Calculated properties

| compound | space group | system | functional | result | observed |
|---|---|---|---|---|---|
| Ag | Im-3m | - | LDA | reflectivity at 589 nm 94.33 %; n(589 nm) 0.135; n(193 nm) 1.068; extinction coefficient κ (λ = 193 nm) 1.193 | Ag (Fm-3m): refractive index = 0.06 (at 600 nm, bulk metal) |
| CaYPt4In2 | P-6m2 | neutral interstitial calcium, supercell size: 32 atoms, reference: pure elements | PET-OMAD-S (machine-learned potential) | E_form 0.43 eV | - |